Q: What does DFT (r2SCAN) give for Al replacing Si at the coincidence interface between Si-terminated CoSi2(111) and Si-terminated 3C-SiC(111) (one solute atom per 1.10 nm², with SiC strained 1.5% and 1.5% to fit a 9:13 surface-cell match at 13.9° rotation) (remark: this method missed its lab check; an idealized interface, with no sites tried inside the SiC)?
A: The Rice-Wang change in work of separation per solute atom, solute on the CoSi2 fracture surface (negative if embrittling) is 0.30 eV and the W_sep(segregated) − W_sep(clean) per unit area, solute on the CoSi2 fracture surface is 0.04 J m⁻².

Task: estimate the DFT (PBEsol) result for interstitial N at the (103)[010] symmetric tilt grain boundary in C11b WSi2 (1 solute atom per 1.00 nm²) (remark: not checked against measurements).
Answer: change in ideal work of separation per segregant atom, Rice-Wang thermodynamic model, segregant at its most favourable site on either fracture surface (negative if embrittling) -2.68 eV

Task: estimate the DFT (PBEsol) result for O interstitial at the coincidence-site-lattice interface between NiAl(110) and Si-terminated 3C-SiC(111) (one solute atom per 1.16 nm², with SiC strained 1.4% and -0.6% to fit a 10:14 surface-cell match at 10.9° rotation) (remark: the same calculation in r2SCAN missed its lab check; an idealized interface, with no sites tried inside the SiC).
Answer: Rice-Wang change in work of separation per solute atom, solute on the NiAl fracture surface (negative if embrittling) 0.51 eV

Q: What does RPBE give for Zn at the (11-21)[1-100] symmetric tilt grain boundary of hcp Ru (1 solute atom per 0.84 nm²) (remark: only its sign in r2SCAN was checked against measurements)?
A: The solute-induced change in the work of separation per solute atom in the Rice-Wang model, solute staying where cleavage leaves it (negative = embrittling) is -1.24 eV.

Q: What does DFT (r2SCAN) give for interstitial C at the metastable form of the Σ5 (310)[001] symmetric tilt grain boundary in θ-CuAl2 (one solute atom per 0.91 nm²) (remark: not checked against measurements; a lower structure may exist)?
A: The change in ideal work of separation per segregant atom, Rice-Wang thermodynamic model, segregant at its most favourable site on either fracture surface (negative if embrittling) is 0.08 eV, the Δ(2γ_int), solute at its most stable site on either fracture surface is 0.01 J m⁻² and the ΔE_seg,surf vs interstitial site in bulk CuAl2, most stable site on either fracture surface, negative if bound is -0.60 eV.

Task: estimate the RPBE result for interfacial Si in the Ir(111)/Ta-TaN(0001) coincidence interface (Ta-terminated TaN, WC structure type) (one solute atom per 1.02 nm², with TaN strained 2.7% and 2.7% to fit a 16:13 surface-cell match at 13.9° rotation) (remark: the same calculation in r2SCAN missed its lab check; an idealized interface, with no sites tried inside the TaN; the conductor would break within itself first).
Answer: Rice-Wang change in work of separation per solute atom, solute on the TaN fracture surface (negative if embrittling) -0.33 eV

Q: What does RPBE give for interstitial H at the metastable form of the coincidence interface of Al-terminated θ-CuAl2(001) with Ta-terminated WC-type TaN(0001) (one solute atom per 1.08 nm², with TaN strained 0.1% and -3.7% to fit a 3:15 surface-cell match at 15° rotation) (remark: the same calculation in r2SCAN missed its lab check; an idealized interface, with no sites tried inside the TaN; the clean interface may be only metastable; the fracture surfaces are metastable; the conductor would break within itself first)?
A: The Rice-Wang change in work of separation per solute atom, solute on the TaN fracture surface (negative if embrittling) is -1.29 eV.

Task: estimate the DFT (PBEsol) result for interstitial H at the coincidence interface of Al3Sc(111) with O-terminated α-quartz SiO2(0001) (one solute atom per 0.87 nm², matched at 3:4 surface cells, rotated by 30°, SiO2 strained by 1.7% and 1.7%) (remark: the same calculation in r2SCAN missed its lab check; an idealized interface, with no sites tried inside the SiO2; the partner has distorted; a lower structure may exist; the conductor would break within itself first; the fracture surfaces are metastable; the bare oxygen-rich face may have a lower form).
Answer: Rice-Wang change in work of separation per solute atom, solute on the Al3Sc fracture surface (negative if embrittling) -0.05 eV

Task: estimate the DFT (PBEsol) result for the Σ3 [1-10](112) symmetric tilt grain boundary in NiAl of CsCl type, doped with C on an interstitial site (1 solute atom per 0.80 nm²) (remark: not checked against measurements).
Answer: change in ideal work of separation per segregant atom, Rice-Wang thermodynamic model, segregant at its most favourable site on either fracture surface (negative if embrittling) -0.29 eV

Task: estimate the RPBE result for IrAl(110)/WC-type TaN(0001) CSL heterointerface (Ta-terminated TaN) with interstitial H (one solute atom per 1.14 nm², with TaN strained -0.4% and -4.2% to fit a 9:16 surface-cell match at 5.9° rotation) (remark: the same calculation in r2SCAN missed its lab check; an idealized interface, with no sites tried inside the TaN; the conductor would break within itself first).
Answer: Rice-Wang change in work of separation per solute atom, solute on the TaN fracture surface (negative if embrittling) -1.42 eV

Q: What does DFT (r2SCAN) give for interfacial Re in the Mo(110)/N-TaN(0001) coincidence interface (N-terminated TaN, WC structure type) (one solute atom per 1.05 nm², with TaN strained 1.4% and -0.7% to fit a 15:14 surface-cell match at 0.4° rotation) (remark: this method missed its lab check; an idealized interface, with no sites tried inside the TaN; the fracture surfaces are metastable; may not be fully relaxed)?
A: The solute-induced change in the work of separation per solute atom in the Rice-Wang model, solute on the Mo side after fracture (negative = embrittling) is 0.17 eV and the change in the Griffith work of interfacial separation due to the solute (solute on the Mo fracture surface) is 0.03 J m⁻².

Task: estimate the DFT (PBEsol) result for Zn at the Σ17(410)[001] STGB in fcc Cu (1 solute atom per 0.79 nm²) (remark: only its sign in r2SCAN was checked against measurements).
Answer: change in ideal work of separation per segregant atom, Rice-Wang thermodynamic model, segregant at its most favourable site on either fracture surface (negative if embrittling) -0.15 eV

Task: estimate the DFT (r2SCAN) result for Re solute at the Σ11 (113)/[1-10] symmetrical tilt grain boundary of bcc Mo (1 solute atom per 0.99 nm²) (remark: only its sign was checked against measurements).
Answer: solute-induced change in the work of separation per solute atom in the Rice-Wang model, solute staying where cleavage leaves it (negative = embrittling) 0.65 eV and W_sep(segregated) − W_sep(clean), as-cleaved solute position 0.11 J m⁻²

Task: estimate the DFT (PBEsol) result for TiSi2 (Strukturbericht C54), (011) twin boundary, Sn on Si site (1 solute atom per 1.13 nm², axes chosen with a < b < c) (remark: not checked against measurements).
Answer: change in ideal work of separation per segregant atom, Rice-Wang thermodynamic model, segregant at its most favourable site on either fracture surface (negative if embrittling) -1.69 eV

Q: What does DFT (r2SCAN) give for cobalt atom replacing rhodium at the Σ3 [1-10](111) symmetric tilt grain boundary in RhAl of CsCl type (1 solute atom per 0.61 nm²) (remark: not checked against measurements; the fracture surfaces are metastable)?
A: The change in ideal work of separation per segregant atom, Rice-Wang thermodynamic model, segregant at its most favourable site on either fracture surface (negative if embrittling) is -0.37 eV, the Δ(2γ_int), solute at its most stable site on either fracture surface is -0.10 J m⁻² and the E(solute at its most stable site on either fracture surface) − E(solute substituted in bulk RhAl) is -0.29 eV.

Q: What does DFT (PBEsol) give for Ni at the Rh(111)/β-Si3N4(0001) coincidence interface (one solute atom per 1.56 nm², with Si3N4 strained 2% and 2% to fit a 25:3 surface-cell match at 30° rotation) (remark: the same calculation in r2SCAN missed its lab check; an idealized interface, with no sites tried inside the Si3N4; includes a transfer of charge that parted faces wouldn't have)?
A: The Rice-Wang change in work of separation per solute atom, solute on the Si3N4 fracture surface (negative if embrittling) is 0.81 eV.

Task: estimate the DFT (r2SCAN) result for interstitial N at the coincidence interface of tetragonal MoSi2(110) with Ti(0001) (one solute atom per 0.71 nm², matched at 4:9 surface cells, rotated by 0.1°, Ti strained by 2.8% and 2.5%) (remark: this method missed its lab check; an idealized interface, with no sites tried inside the Ti; the conductor would break within itself first).
Answer: Rice-Wang change in work of separation per solute atom, solute on the MoSi2 fracture surface (negative if embrittling) 1.08 eV and W_sep(segregated) − W_sep(clean) per unit area, solute on the MoSi2 fracture surface 0.24 J m⁻²

Task: estimate the DFT (PBEsol) result for B at the Ir(111)/β-Si3N4(0001) coincidence interface (one solute atom per 1.60 nm², with Si3N4 strained 3.2% and 3.2% to fit a 25:3 surface-cell match at 30° rotation) (remark: the same calculation in r2SCAN missed its lab check; an idealized interface, with no sites tried inside the Si3N4; the fracture surfaces are metastable; includes a transfer of charge that parted faces wouldn't have).
Answer: Rice-Wang change in work of separation per solute atom, solute on the Si3N4 fracture surface (negative if embrittling) 1.63 eV

Q: What does DFT (r2SCAN) give for O (interstitial) at the CSL interface between MoSi2(110) (tetragonal) and TaN(0001) (WC prototype, Ta-terminated) (one solute atom per 0.71 nm², with TaN strained 2.8% and 2.5% to fit a 4:9 surface-cell match at 0.1° rotation) (remark: this method missed its lab check; an idealized interface, with no sites tried inside the TaN; the host has moments that may be an artifact; the conductor would break within itself first)?
A: The Rice-Wang change in work of separation per solute atom, solute on the TaN fracture surface (negative if embrittling) is -2.61 eV and the W_sep(segregated) − W_sep(clean) per unit area, solute on the TaN fracture surface is -0.59 J m⁻².

Task: estimate the DFT (PBEsol) result for interstitial O at the Σ3 (112)[1-10] symmetric tilt grain boundary in CsCl-type RuAl (one solute atom per 0.87 nm²) (remark: not checked against measurements).
Answer: solute-induced change in the work of separation per solute atom in the Rice-Wang model, solute staying where cleavage leaves it (negative = embrittling) -2.03 eV

Q: What does DFT (PBEsol) give for substitutional As on the Si sublattice at the Σ5 (310)/[001] STGB in fluorite NiSi2 (1 solute atom per 0.92 nm²) (remark: not checked against measurements; the fracture surfaces are metastable; the cut leaves faces that lie above the crystal's plain ones)?
A: The solute-induced change in the work of separation per solute atom in the Rice-Wang model, solute staying where cleavage leaves it (negative = embrittling) is -0.44 eV.

Task: estimate the rev-vdW-DF2 result for interstitial N at the coincidence interface of C54 TiSi2(001) with two sheets of graphene (one solute atom per 0.59 nm², matched at 1:4 surface cells, rotated by 0.1°, graphene strained by -2.8% and -3.4%, with a the shortest axis and c the longest) (remark: the same calculation in r2SCAN missed its lab check; an idealized interface, with no sites tried inside the graphene).
Answer: Rice-Wang change in work of separation per solute atom, solute on the TiSi2 fracture surface (negative if embrittling) -0.35 eV

Task: estimate the RPBE result for interfacial S in the Ir(111)/Ti-TiN(111) coincidence interface (Ti-terminated TiN) (one solute atom per 1.02 nm², with TiN strained 0.8% and 0.8% to fit a 16:13 surface-cell match at 13.9° rotation) (remark: the same calculation in r2SCAN missed its lab check; an idealized interface, with no sites tried inside the TiN; the conductor would break within itself first).
Answer: solute-induced change in the work of separation per solute atom in the Rice-Wang model, solute on the Ir side after fracture (negative = embrittling) -3.75 eV

Q: What does r²SCAN+rVV10 give for the Ru(0001)/double-layer graphene coincidence interface containing N (one solute in every 0.82 nm², 13:16 surface cells coincident, 13.9° twist, graphene lattice strained by -1% and -1%) (remark: the same calculation in r2SCAN missed its lab check; an idealized interface, with no sites tried inside the graphene; may not be fully relaxed)?
A: The Rice-Wang strengthening energy per solute atom (negative if embrittling) with the solute on the graphene fracture surface is 4.50 eV and the change in the work of separation per area (solute on the graphene fracture surface) is 0.88 J/m².

Task: estimate the DFT (PBEsol) result for Re at the coincidence interface of Mo(110) with O-terminated α-quartz SiO2(0001) (one solute atom per 1.19 nm², matched at 17:6 surface cells, rotated by 4.7°, SiO2 strained by -0.9% and -4.3%) (remark: the same calculation in r2SCAN missed its lab check; an idealized interface, with no sites tried inside the SiO2; the partner has distorted; the conductor would break within itself first; the fracture surfaces are metastable; the bare oxygen-rich face may have a lower form).
Answer: solute-induced change in the work of separation per solute atom in the Rice-Wang model, solute on the Mo side after fracture (negative = embrittling) 0.03 eV

Task: estimate the DFT (PBEsol) result for silicon at the coincidence-lattice interface of rhodium (111) with the oxygen-terminated (0001) face of α-quartz SiO2 (one solute atom per 0.81 nm², with SiO2 strained -1.5% and -1.5% to fit a 13:4 surface-cell match at 13.9° rotation) (remark: the same calculation in r2SCAN missed its lab check; an idealized interface, with no sites tried inside the SiO2; a lower, rearranged form isn't counted; the fracture surfaces are metastable; the bare oxygen-rich face may have a lower form).
Answer: solute-induced change in the work of separation per solute atom in the Rice-Wang model, solute on the Rh side after fracture (negative = embrittling) 0.00 eV

Task: estimate the DFT (r2SCAN) result for Si solute at the Σ5(310)[001] STGB in fcc Al (1 solute atom per 1.01 nm²) (remark: only its sign was checked against measurements).
Answer: change in ideal work of separation per segregant atom, Rice-Wang thermodynamic model, segregant at its most favourable site on either fracture surface (negative if embrittling) -0.25 eV and Δ(2γ_int), solute at its most stable site on either fracture surface -0.04 J m⁻²

Q: What does DFT (PBEsol) give for an interstitial N atom at the TiN(111)/C54-TiSi2(001) coincidence interface with Ti termination on the TiN side (solute density one per 1.38 nm², 7:19 coincidence cell, 4.2° rotation, TiN strained by -3.1% and -3.6%, cell setting with a shortest and c longest) (remark: the same calculation in r2SCAN missed its lab check; an idealized interface, with no sites tried inside the TiN; the host has moments that may be an artifact; the interface was relaxed in a higher electronic state; the conductor would break within itself first)?
A: The Rice-Wang change in work of separation per solute atom, solute on the TiN fracture surface (negative if embrittling) is -0.69 eV.

Task: estimate the RPBE result for Cl substituting for Si at the coincidence interface of B20 CoSi(001) with bcc Ta(110) (one solute per 1.15 nm² of interface, lattice-matched at 6:15 surface cells with a 1° twist, mismatch strain of 2.7% and -3.2% taken up by Ta) (remark: the same calculation in r2SCAN missed its lab check; an idealized interface, with no sites tried inside the Ta; the interface was relaxed in a higher electronic state; the host has moments that may be an artifact; the conductor would break within itself first).
Answer: Rice-Wang change in work of separation per solute atom, solute on the CoSi fracture surface (negative if embrittling) -2.46 eV

Q: What does DFT (r2SCAN) give for Si at the coincidence interface of Ir(111) with Si-terminated 3C-SiC(111) (one solute atom per 0.77 nm², with SiC strained 1.9% and 1.9% to fit a 4:3 surface-cell match at 30° rotation) (remark: this method missed its lab check; an idealized interface, with no sites tried inside the SiC; the conductor would break within itself first; includes a transfer of charge that parted faces wouldn't have)?
A: The Rice-Wang change in work of separation per solute atom, solute on the SiC fracture surface (negative if embrittling) is 0.24 eV and the W_sep(segregated) − W_sep(clean) per unit area, solute on the SiC fracture surface is 0.05 J m⁻².

Q: What does DFT (r2SCAN) give for Zn impurity at the coincidence interface of (111)-oriented Cu and (0001)-oriented Ru (one solute per 0.72 nm² of interface, lattice-matched at 13:12 surface cells with a 16.1° twist, mismatch strain of -2.7% and -2.7% taken up by Ru) (remark: this method missed its lab check; an idealized interface, with no sites tried inside the Ru; the conductor would break within itself first)?
A: The solute-induced change in the work of separation per solute atom in the Rice-Wang model, solute on the Ru side after fracture (negative = embrittling) is 0.29 eV and the change in the Griffith work of interfacial separation due to the solute (solute on the Ru fracture surface) is 0.06 J m⁻².

Task: estimate the DFT (PBEsol) result for S at the coincidence interface of Rh(111) with Ti(0001) (one solute atom per 1.00 nm², matched at 16:13 surface cells, rotated by 13.9°, Ti strained by 1.6% and 1.6%) (remark: the same calculation in r2SCAN missed its lab check; an idealized interface, with no sites tried inside the Ti; a lower, rearranged form isn't counted; the conductor would break within itself first).
Answer: solute-induced change in the work of separation per solute atom in the Rice-Wang model, solute on the Rh side after fracture (negative = embrittling) -2.13 eV